Formula & Space group & Case & Theory & Remark & Result \\
\hline
isolated Fe⁰–Se⁰ atom pair & - & lowest state found, referenced to the free atoms & scalar-relativistic PBE0 & not checked against measurements & interatomic potential at 2 Å -2.725 eV \\
θ-aluminium oxide & C2/m & N$_{\mathrm{O}}$, global-minimum configuration found for each charge state & DD-r2SCAN & not checked against measurements & (+1/0) CTL above the VBM 2.11 eV; rate of change with pressure of E$_{T}$ − E$_{V}$ for the (+1/0) level -8 meV/GPa; pressure coefficient of the (+1/0) transition level relative to the conduction band, as depth below the CBM 53 meV/GPa \\
amorphous oxide with a metal composition of In:Ga:Zn = 2:1:1 & - & Zn atom (bonded to 4 O; 3.99 Å from the defect) at interstitial H (charge -1; as a hydroxyl; nearest metals In at 2.6 Å, Zn at 2.6 Å, In at 2.6 Å, In at 2.6 Å and Zn at 2.7 Å) & LAK on r2SCAN geometries & such values missed their lab check; a learned potential made the glass; it may ionize in a larger cell; metals trap two of the electrons, and in HSE06 such forms are almost never as stable as charge +1 & C_Q (e²qQ/h) of ⁶⁷Zn 25.8 MHz \\
the reaction AlH(CH3)2F* → Al(CH3)2F* + H* on Al-terminated Al3Ti(110) & - & - & harmonic transition-state theory on RPBE//rev-vdW-DF2 & - & log10 of the forward rate coefficient in s⁻¹ at 200 °C 8.0; log10 of the forward rate coefficient in s⁻¹ at 300 °C 8.7; log10 of the forward rate coefficient in s⁻¹ at 400 °C 9.2; log10 of the backward rate constant in site⁻¹ s⁻¹ at 300 °C and unit coverages 11.3 \\
α-quartz SiO2(10-10) with 7.6 vicinal silanols per nm² & - & etch step (*O)3SiF + HF(g) + H2O(g) → (*O)2SiF2 + *OH + H2O(g) (HF breaking the Si-O back bond, with H2O as the proton's relay), 1.31 nm² surface cell & r2SCAN+rVV10 & this method missed its lab check on barriers; a higher saddle may lie on the way; a lower path may exist; the reference surface relaxed to a lower form & barrier height measured from the adsorbed state 1.62 eV; ΔE$_{TS}$ (relative to the separated reactants) 0.18 eV; reverse activation barrier relative to the adsorbed products 0.73 eV \\
MgAu$_{2}$Ga & P6$_{3}$/mmc & - & r²SCAN & not checked against measurements & dimensionless electron–phonon coupling λ$_{el}$-ph 0.309; transport electron-phonon coupling constant λ$_{tr}$ along a 0.315; transport electron-phonon coupling strength λ$_{tr}$ for current along c 0.310; ω$_{log}$ 10.4 meV \\
IGZO & P2/m & Sn$_{\mathrm{Ga}}$-O$_{\mathrm{i}}$ complex, Ga and Zn ordered in rows, charge 0, spin 1/2, about C1 symmetry, nucleus: In with 7 O at 2.17 to 2.38 Å, 2.38 Å from the atom with the most spin & PBEsol on HSE06 geometries & this charge is never the stable one & C$_{Q}$(¹¹⁵In) 175 MHz; spin density integrated over the atom's Voronoi cell -0.002 electrons \\
gas-phase dissociative electron attachment e⁻ + cyclopentanone → C5H7O (SMILES O=C1[CH]CCC1) + H⁻ & - & - & PBE0-D3(BJ)//ωB97X-D3(BJ) & not checked against measurements & thermochemical onset at 0 K 3.11 eV \\
Ta$_{3}$Al$_{2}$C & P4$_{1}$32 & after r2SCAN structural relaxation & LAK + Boltzmann transport with a constant mean free path & the same calculation in r2SCAN missed its lab check & apparent carrier concentration from the magnitude of the mean Hall coefficient at 295 K 0.461 ×10²² cm⁻³; Hall mobility per nanometre of carrier mean free path (T = 295 K) 4.08 cm²/(V s) \\
SiGe (F-43m) with Bi replacing 1.56% of the Ge atoms (3.7×10²⁰ cm⁻³) & - & periodically doped ordered alloy, neutral impurities, r2SCAN cell parameters from before doping, excluding SOC & TASK on r2SCAN geometries & the same calculation in HSE06 missed its lab check & theoretical doping-induced band gap change between the host-like band edges -0.050 eV \\
bare Mo(110) & - & inhibitor layer of CF3C2H4SH (bound by CF3C2H4SH → C3H4SF3* + ½ H2), 1.54 nm² cell & RPBE//r2SCAN+rVV10 & r2SCAN+rVV10 missed its lab check on layers' densities and losses; its electronic state is in doubt & coverage at saturation, defined by site exhaustion or by further molecules gaining over 1.8 eV less than the first 4.6 molecules per nm² \\
ligand-exchange pathway from SiH$_{2}$Cl$_{2}$ + Al(C$_{2}$H$_{5}$)$_{3}$ to SiHCl$_{2}$CH$_{2}$CH$_{3}$ + AlH(C$_{2}$H$_{5}$)$_{2}$ in the gas phase & - & - & PW6B95-D3(BJ)//ωB97X-D3(BJ) & not checked against measurements & enthalpy of the singlet transition state relative to the separated reactants at 298 K 41.1 kJ mol⁻¹ \\
the gas-phase dissociative ionization e⁻ + SiCpH → SiH⁺ + Cp + 2 e⁻ & - & - & PBE0-D3(BJ)//ωB97X-D3(BJ) & not checked against measurements & thermochemical onset at 0 K 11.20 eV \\
iridium & Fm$\bar{3}$m & ruthenium on the iridium sublattice at the γ$_{us}$ configuration for (111) slip by 1/6[11$\bar{2}$] & r²SCAN & - & QTAIM charge of Ru in the site adjacent to the fault plane 0.36 e; nearest-neighbour distance of Ru at the site closest to the fault plane 2.675 Å; Bader charge on Ru in the bulk-like region far from the fault 0.38 e; shortest interatomic distance to Ru at a site far from the fault 2.707 Å; ΔV$_{rel}$ at a site remote from the fault plane -0.7 Å³ \\
CrB-type nickel monoboride & - & - & LAK & not checked against measurements & ballistic-limit conductance per cross-sectional area, current crossing the (001) plane 0.839 ×10¹⁵ S/m²; ballistic-limit conductance per cross-sectional area, current crossing the (100) plane 0.585 ×10¹⁵ S/m²; ballistic-limit conductance per cross-sectional area, current crossing the (010) plane 0.693 ×10¹⁵ S/m²; ballistic-limit conductance per cross-sectional area, current crossing the (110) plane 0.602 ×10¹⁵ S/m²; ballistic-limit conductance per cross-sectional area, current crossing the (101) plane 0.674 ×10¹⁵ S/m²; ballistic-limit conductance per cross-sectional area, current crossing the (011) plane 0.788 ×10¹⁵ S/m² \\
aqueous-phase oxidation of Si(OH)$_{2}$F-SiH$_{3}$ (a model cluster for silicon) by HO$_{2}$⁻ at the Si-Si bond & - & stepwise oxidative pathway, 1 M etchant, 3 added explicit waters & r2SCAN-D4/SMD//B3LYP-D4 & this method missed its lab check & relative Gibbs energy of the pre-reactive complex (25 °C, separated reactants as zero) -30.4 kJ mol⁻¹; G(TS1) − G(separated reactants) for Si–O formation at 25 °C -4.0 kJ mol⁻¹; free energy of the adduct intermediate relative to the isolated reactants at 25 °C -33.8 kJ mol⁻¹; free energy of the second transition state (Si–O bond forming, Si–Si and O–O bonds breaking, hydrogen transfer) with respect to the isolated reactants at 25 °C -33.0 kJ mol⁻¹; relative Gibbs energy of the post-reaction complex (25 °C, separated reactants as zero) -562.4 kJ mol⁻¹ \\
Ge–Si bond oxidation in Ge(SiH$_{3}$)(OH)$_{2}$-SiH$_{3}$ (SiGe model cluster) by aqueous HO$_{2}$⁻ & - & 3 further explicit waters, etchant at 1 mol/L, a second alternative to the lowest path found, multistep oxidation & r2SCAN-D4/SMD//B3LYP-D4 & this method missed its lab check; rough, as a constrained structure stands in for a saddle; ωB97M-V's barriers for Ge and SiGe are far above those from measured etch rates & Δ‡G at 25 °C (greatest increase from the reactants or any preceding local minimum) 20.7 kJ mol⁻¹ \\
baddeleyite-type hafnium dioxide & - & N$_{\mathrm{O}}$-S$_{\mathrm{O}}$ complex, charge -1, on the O site with 3 Hf at 2.04 to 2.14 Å and the O site with 4 Hf at 2.14 to 2.25 Å, atom: Hf with 5 O at 2.10 to 2.22 Å, 1 N at 2.12 Å and 1 S at 2.38 Å, 2.1 Å from the defect & r2SCAN ΔSCF & such values missed their lab check, which had only other elements; the frozen core may make Hf's shifts 10 to 20% too large & ΔBE(Hf 4f) vs. defect-free bulk -0.82 eV; initial-state contribution to the Hf 4f core-level shift relative to the perfect crystal -0.57 eV; screening contribution to the Hf 4f binding-energy shift with respect to the pristine crystal -0.25 eV \\
reaction Si(CH3)2(N(C(CH3)(NCH3))(CH3))* → Me-amd* + Si(CH3)2* on Cu(111) & - & Me-amd: N,N'-dimethylacetamidinate & r2SCAN+rVV10//rev-vdW-DF2 & not checked against measurements & Δ$_{r}$E for separately adsorbed species 0.50 eV \\
the gas-phase dissociative ionization e⁻ + ScMe2 → ScMe + CH3⁺ + 2 e⁻ & - & - & ωB97M-V//ωB97X-D3(BJ) & not checked against measurements; spin-contaminated & thermochemical onset at 0 K 12.27 eV \\
CH$_{2}$C(CH)NC(CH$_{3}$)NC(CH$_{2}$)CH$_{2}$* → CH$_{2}$C(CH$_{2}$)NC(CH$_{3}$)NCCH$_{2}$* + CH* reaction on nickel-terminated δ-Ni$_{2}$Si(100) (axes b < a < c) & - & - & RPBE//rev-vdW-DF2 & - & activation barrier relative to the adsorbed reactant 1.33 eV \\
1,3-dimethylimidazol-2-ylidene adsorbed on Si(100)-(2×1), with one OH and one H on each dimer, and every OH on the same side of the row & - & adsorbed without dissociation, 0.85/nm² & r2SCAN+rVV10 & at best metastable, as a reacted form is lower in r2SCAN+rVV10 & surface preparation energy (distortion to the adsorption geometry) 0.32 eV; adsorbate contribution to the deformation energy 0.03 eV; interaction energy between the deformed adsorbate and the deformed surface -1.35 eV; change in nonlocal dispersion energy on adsorption -0.24 eV \\
silicon carbide & P6$_{3}$mc & primary knock-on silicon atom, 4H, [-0.2 -0.8 1 0.35] PKA from one of the symmetry-inequivalent sites, CN = 4 (C), 192-atom box, 0 K, E$_{PKA}$ = 67.5 eV, 54° off a NN direction, impact parameter b = 0.7 Å for Si at 4.3 Å downrange, single run & r2SCAN molecular dynamics & - & primary knock-on atom (PKA) kinetic energy E$_{k}$ at a simulation time of 3.67 fs 61.26 eV; primary knock-on atom (PKA) kinetic energy E$_{k}$ at a simulation time of 5.28 fs 57.79 eV; primary knock-on atom (PKA) kinetic energy E$_{k}$ at a simulation time of 7.5 fs 54.80 eV; primary knock-on atom (PKA) kinetic energy E$_{k}$ at a simulation time of 10.97 fs 48.96 eV; primary knock-on atom (PKA) kinetic energy E$_{k}$ at a simulation time of 16.72 fs 19.84 eV; primary knock-on atom (PKA) kinetic energy E$_{k}$ at a simulation time of 24.44 fs 0.05 eV \\
aluminum nitride & P6$_{3}$mc & ordered alloy with Sc substituting for 1 of 8 Al atoms, wurtzite phase, neutral Al$_{7}$ScN$_{8}$ cell with P3m1 symmetry, under uniaxial tensile stress in the [0001] direction & r²SCAN & - & true stress at 1% elongation 2.76 GPa; true stress at 2.5% elongation 7.14 GPa; true stress at 5% elongation 14.6 GPa; true stress at 7.5% elongation 22.0 GPa; true stress at 10% elongation 28.8 GPa; true stress at 12.5% elongation 34.0 GPa \\